With HSE06+D3, we obtain for C$_{4}$H$_{12}$Br$_{4}$FeAs (F$\bar{4}$3m) (at 1 GPa) (remark: doubtful) a CBM effective mass of 2.61 mₑ.
With GAM, we obtain for NiB$_{2}$SiO$_{6}$ (R$\bar{3}$) a V/N of 8.4 Å3/atom.
Calculations on CoPd3Fe3 (R3m) with EAM (force field) yield a V/N of 13.0 Å3/atom.
Calculations on HgPbCs$_{2}$Cl$_{6}$ (Fm$\bar{3}$m) with r2SCAN yield a CBM effective mass of 0.29 mₑ.
With optB88-vdW, we obtain for C10H8N2O2Te (P-1) a CBM effective mass of 3.78 mₑ.
Calculations on K$_{4}$RbCsCl$_{6}$ (C2/m) with LDA yield a heat of formation of -2.39 eV/atom.
With r2SCAN, we obtain for AlCr$_{2}$TiC$_{2}$ (P6$_{3}$/mmc) a net spin moment of 0.62 μB/atom.
Calculations on Sc3GaO (Pm-3m) with MACE-MPA-0 (machine-learned potential) yield a K$_{0}$ of 105 GPa.
With PBEsol+D3(BJ), we obtain for RbHgCO3F (P-6m2) (remark: doubtful: the gap is so narrow that the bands may be crossed or inverted) a computed E$_{g}$^dir of 0.291 eV.
With PBEsol, we obtain for Sn$_{2}$AgScSe$_{4}$ (P1) a heat of formation of -0.71 eV/atom.
With PET-OMat-S (machine-learned potential), we obtain for BaTa2S6 (C2/m) (remark: without LO-TO splitting) an ω$_{max}$(Γ) of 421 cm-1.
Calculations on Ga$_{8}$CoLa$_{2}$ (P4/mmm) (+2% axial strain along [100] at fixed cross-section) with r2SCAN yield a DOS within ~0.4 eV of E$_{F}$ of 0.391 states/eV per atom, an elastic strain energy of 3.510 meV/atom and a uniaxial stress (tension positive) of 2.875 GPa.
Calculations on Co$_{2}$W$_{5}$CrMo$_{4}$ (C2/m) (at the lattice parameters of Mo$_{4}$Mn$_{5}$CrCo$_{2}$) with mBEEF yield a DOS within ~0.4 eV of E$_{F}$ of 0.845 states/eV per atom.
Calculations on VMgSe$_{2}$ (C2/m) with r2SCAN yield a heat of formation of -1.20 eV/atom.
With PBE+U, we obtain for K6TiV2F18 (P-3m1) a heat of formation of -3.26 eV/atom.
Calculations on HgAlNO (Pmma) with DD-PBE0 yield a computed electronic band gap of 3.64 eV.
With PBEsol, we obtain for In$_{2}$PdY$_{6}$ (P$\bar{6}$2m) a heat of formation of -0.47 eV/atom.
With PBEsol, we obtain for ordered NiMoSi$_{1.5}$Ge$_{0.5}$ (P4mm) a DOS within ~0.2 eV of E$_{F}$ of 0.728 states/eV per atom.
Calculations on Ti5Pt4NiGe5 (R3m) (at 6 GPa) with HSE06 yield a computed electronic band gap of 1.26 eV.
Calculations on Sn2S3Se (P1) with r2SCAN+D3(BJ) yield a V/N of 24.1 Å3/atom.
Calculations on RbTlSc2Te4 (P-6m2) with PBEsol yield a Θ$_{D}$ (elastic) of 195.2 K.
When RbF (Fm-3m) is measured, the band gap is 10.35 eV (NaCl structure). With GW (G₀W₀@PBEsol), we obtain for rock-salt RbF (Fm-3m) a computed E$_{g}$^dir of 9.178 eV.
Calculations on Ga2TeSe4 (C2/m) with HSE06+D3 yield a V/N of 27.3 Å3/atom.
Calculations on AuNaSe (Cmme) with DD-RSH-CAM yield a computed electronic band gap of 3.37 eV.
With CAM-B3LYP, we obtain for MnGe$_{4}$S$_{5}$ (I4) (opposite spins on successive (001) layers) a largest on-site spin moment of 4.506 μB.
With r2SCAN, we obtain for Al$_{2}$GeS (I$\bar{4}$2d) (at 4 GPa) an elastic stiffness c33 of 126.4 GPa, an elastic stiffness c44 of 51.59 GPa, a Poisson's ratio from the Hill-averaged bulk and shear moduli of 0.304, a polycrystalline longitudinal sound velocity of 6.574 km/s, a v$_{t}$ (polycrystal) of 3.491 km/s and a Θ$_{D}$ (elastic) of 422.9 K.
With r2SCAN, we obtain for ZnZr$_{2}$C (P6$_{3}$/mmc) a ρ of 6.311 g/cm^3, a mean nearest-neighbour distance of 2.477 Å, a lattice parameter along the a axis of 3.314 Å, a lattice constant c of 14.38 Å and an average nearest-neighbor distance at the 12-coordinate Zn site of 3.159 Å.
With PBEsol, we obtain for MgCu2I4 (I-42m) a Θ$_{D}$ (elastic) of 149.0 K.
Calculations on Sn$_{2}$PbSr$_{3}$O$_{9}$ (P$\bar{3}$m1) (at 8 GPa) with CHGNet 0.3.0 (machine-learned potential) yield a V/N of 13.8 Å3/atom.
As measured, unstrained CuAlO2 (delafossite, R-3m) has a = 2.86, c = 16.95 Å. As measured, unstrained CuAlO2 (rhombohedral, R-3m) has a density of 5.104 g/cm³ (X-ray). With HSE06, we obtain for delafossite CuAlO2 (R-3m) (+2% uniaxial strain along [1-100]) a lattice parameter along the a axis of 2.892 Å, a lattice constant c of 16.91 Å, a ρ of 5.045 g/cm^3, a mean nearest-neighbour distance of 1.874 Å, a smallest first-neighbour distance of oxygen of 1.864 Å and a first-shell O bond distance (max.) of 1.934 Å.
Calculations on Al$_{6}$NiCoPt$_{2}$ (Pm) (biaxial ε$_{∥}$ = +3%, (001) plane) with r2SCAN yield a DOS within ~0.2 eV of E$_{F}$ of 0.306 states/eV per atom, an elastic strain energy of 23.27 meV/atom and an average in-plane normal stress (+ tensile, − compressive) of 8.147 GPa.
Calculations on Ni6CuAgGa4 (I4/mmm) with BEEF-vdW yield a DOS within ~0.4 eV of E$_{F}$ of 0.522 states/eV per atom.